Calculated properties

Q: What does r²SCAN give for Zr6Co2Ir in Immm?
A: The imaginary part of the interband dielectric function at 0.5 eV is 71, the imaginary part of the interband dielectric function at 0.75 eV is 51, the imaginary part of the interband dielectric function at 1 eV is 41, the imaginary part of the interband dielectric function at 1.25 eV is 38, the imaginary part of the interband dielectric function at 1.5 eV is 32 and the imaginary part of the interband dielectric function at 2 eV is 28.

Q: What does r²SCAN+rVV10 give for GdSb₂YZr₂ in I4mm?
A: The number of electrons in occupied 4d states per Zr atom is 3.2, the occupied Zr 4d band center relative to the Fermi level is -1.52 eV, the number of electrons in occupied 5s states per Sb atom is 1.4, the occupied Sb 5s band center relative to the Fermi level is -10.06 eV, the number of electrons in occupied 5p states per Sb atom is 3.7 and the occupied Sb 5p band center relative to the Fermi level is -3.37 eV.

Task: estimate the r²SCAN+U result for F₆Mg₂Mn in P3̄1m.
Answer: Neel temperature 1.3 K, MFA critical temperature Tc 1.5 K, θCW -0.89 K, total magnon bandwidth W_mag 0.17 meV and fastest spin-wave speed 0.086 km s⁻¹

Task: estimate the r²SCAN result for In₂LaNi₂ in C2/m.
Answer: Ni quadrupolar coupling magnitude 28.5 MHz, highest ν_NQR(Ni) 14.8 MHz, Vzz(In) -11.6 ×10²¹ V/m², EFG asymmetry parameter η at the In site 0.46, In quadrupolar coupling magnitude 217 MHz and highest ν_NQR(In) 35.6 MHz

Task: estimate the HSE result for N₄PmTb₃ in P2/c (remark: 4f levels left out).
Answer: calculated VBM–CBM gap 0.74 eV

Q: What does HSE give for NaNi3O6 in C2/m?
A: The maximum absolute site-projected moment within Ni spheres is 0.86 μ_B and the maximum absolute site-projected moment within O spheres is 0.11 μ_B.

Q: What does r²SCAN give for YNbO4 in I41/amd?
A: The CBM effective mass is 1.10 mₑ.

Task: estimate the r²SCAN+U result for FeK₃O₉Ta₂ in P3̄m1.
Answer: magnetisation μ0M 0.42 T and Fermi-level spin polarization -96 %

Task: estimate the r²SCAN+rVV10 result for BaTe₃Ti in P6₃/mmc.
Answer: mean net atomic charge of Ba from Bader analysis 1.48 e, mean net atomic charge of Ti from Bader analysis 1.48 e and mean net atomic charge of Te from Bader analysis -0.99 e

Task: estimate the r²SCAN result for O₆Tl₆U in R3̄.
Answer: G 12.5 GPa, Young modulus 32.4 GPa, Poisson ratio 0.30, density ρ 9.64 g/cm3, bulk modulus 27.1 GPa and universal anisotropy index A^U 0.21

Task: estimate the r²SCAN result for Co₂PdSc₅ in I4/mcm.
Answer: Co–Co nearest-neighbor distance 2.20 Å, first-neighbor distance r(Sc–Co) 2.68 Å and first-neighbor distance r(Sc–Pd) 2.87 Å

Q: What does r²SCAN give for O₆Pb₂SbTm in R3̄?
A: The number of electrons in occupied 5s states per Sb atom is 0.7, the occupied Sb 5s band center relative to the valence band maximum is -7.91 eV, the number of electrons in occupied 5p states per Sb atom is 1.0, the occupied Sb 5p band center relative to the valence band maximum is -4.65 eV, the number of electrons in occupied 2p states per O atom is 5.0 and the occupied O 2p band center relative to the valence band maximum is -2.29 eV.

Q: What does r²SCAN+rVV10 give for CdZn4Te4Se in Imm2?
A: The bulk modulus divided by modulus of rigidity is 2.30, the longitudinal wave speed cL is 3.82 km s⁻¹, the transverse wave speed cT is 2.00 km s⁻¹, the average elastic wave velocity vm is 2.24 km s⁻¹, the Debye temperature is 219 K and the minimum lattice thermal conductivity κ_min is 0.47 W/mK.

Task: estimate the r²SCAN result for HfMo₄Ta₅ in P4/mmm.
Answer: DOS at EF with SOC 0.89 per eV per atom

Q: What does r²SCAN give for SrAu2ZnGa in I-4m2?
A: The first-neighbor distance r(Au–Ga) is 2.61 Å, the first-neighbor distance r(Au–Zn) is 2.61 Å and the first-neighbor distance r(Sr–Au) is 3.39 Å.

Q: What does r²SCAN+rVV10 give for GdSb₂ in Cmce?
A: The Sb–Sb nearest-neighbor distance is 2.83 Å and the first-neighbor distance r(Gd–Sb) is 3.10 Å.